Pd20Au3Ge6 (space group Fm-3m) by DFT-r2SCAN -> magnetic moment 0.00 Bohr magnetons per atom